{"compound": "Al3Ag12Mg", "space_group": "P4/mmm", "method": "r²SCAN", "DOS at EF [per eV per atom]": 0.28}
{"compound": "Mg4La3Ba", "space_group": "Pmmm", "method": "r²SCAN", "Ba 5p electron count per atom (filled states)": 6.0, "EF-referenced center of mass of the occupied Ba 5p partial DOS [eV]": -13.97, "La 5d electron count per atom (filled states)": 2.8, "EF-referenced center of mass of the occupied La 5d partial DOS [eV]": -1.06, "La 4f electron count per atom (filled states)": 0.1, "EF-referenced center of mass of the occupied La 4f partial DOS [eV]": -0.57}
{"compound": "PtY8Te4S3", "space_group": "R-3m", "method": "r²SCAN+rVV10", "absorption cross section per particle volume (C_abs/V) for a small sphere immersed in water, 400 to 700 nm [μm²/μm³]": 20, "absorption cross section per particle volume (C_abs/V) for a small sphere immersed in water, 700 to 1350 nm [μm²/μm³]": 11}
{"compound": "CuZr5Sb3", "space_group": "P6_3/mcm", "method": "r²SCAN", "shortest Zr–Cu distance [Å]": 2.69, "Zr–Zr nearest-neighbor distance [Å]": 2.91, "shortest Zr–Sb distance [Å]": 2.94}
{"compound": "Na2TeCl5", "space_group": "Cmcm", "method": "r²SCAN+rVV10", "unscreened Drude plasma frequency ħω_p [eV]": 2.64, "smallest principal Drude plasma energy ħω_p [eV]": 0.07, "position of the lowest plasmon resonance [eV]": 2.79, "interband absorption edge [eV]": 8.60, "transparency window width above the plasmon energy [eV]": 5.81, "absorptance averaged over the solar spectrum in the opaque limit [%]": 64}
{"compound": "Ir5La2P3", "space_group": "Ibam", "method": "r²SCAN", "density of states at the Fermi level with spin-orbit coupling [per eV per atom]": 0.58, "spin-orbit-corrected cohesive energy E_coh [eV per atom]": 5.97}
{"compound": "URbI6", "space_group": "C2/m", "method": "r²SCAN+rVV10", "average volume per atom [Å^3/atom]": 46.2}
{"compound": "PuRbCs2Cl6", "space_group": "P2_1/c", "method": "r²SCAN+U", "saturation magnetization [T]": 0.15}
{"compound": "CaPd3S4", "space_group": "Pm-3n", "method": "r²SCAN", "partial DOS of Ca 3d states at EF per eV and Ca atom": 0.010, "partial DOS of Pd 4d states at EF per eV and Pd atom": 0.035, "partial DOS of S 3p states at EF per eV and S atom": 0.044}
{"compound": "BiNi4Sb12", "space_group": "Im-3", "system": "Sb-121 Mossbauer data", "method": "r²SCAN", "Sb Mössbauer isomer shift with respect to InSb [mm/s]": -1.83, "antimony nuclear quadrupole coupling e²Qq [mm/s]": -4.92, "Vzz(Sb) [×10²¹ V/m²]": 11.2, "η of the EFG at Sb": 0.91}
{"compound": "TaCa5N5", "space_group": "Pbcm", "method": "r²SCAN", "elastic shear modulus [GPa]": 46.6, "Young's modulus of elasticity [GPa]": 120, "Poisson's ratio (μ)": 0.29, "crystallographic density Dx [g/cc]": 4.20, "bulk modulus (K) [GPa]": 93.2, "elastic anisotropy (universal index)": 0.52}
{"compound": "RhFeSb6", "space_group": "C2/m", "method": "r²SCAN", "DOS at EF [per eV per atom]": 0.048}
{"compound": "PtNiFeV", "space_group": "I-4m2", "method": "r²SCAN", "total magnetic moment per atom [μB/atom]": 0.38}
{"compound": "PdRh3Si2", "space_group": "Pmc2_1", "method": "r²SCAN", "stiffness matrix element C11 [GPa]": 309, "stiffness matrix element C12 [GPa]": 192, "stiffness matrix element C13 [GPa]": 192, "stiffness matrix element C22 [GPa]": 361, "stiffness matrix element C23 [GPa]": 205, "stiffness matrix element C33 [GPa]": 212}
{"compound": "C10H8N2O5", "space_group": "Ima2", "method": "r²SCAN+rVV10", "C 2p electron count per atom (filled states)": 2.3, "barycentre of the filled part of the C 2p band referenced to the valence band edge Ev [eV]": -6.13, "H 1s electron count per atom (filled states)": 0.5, "barycentre of the filled part of the H 1s band referenced to the valence band edge Ev [eV]": -7.70, "O 2p electron count per atom (filled states)": 4.7, "barycentre of the filled part of the O 2p band referenced to the valence band edge Ev [eV]": -4.53}
{"compound": "La4ZnIn2", "space_group": "R-3m", "method": "r²SCAN", "B0 [GPa]": 40}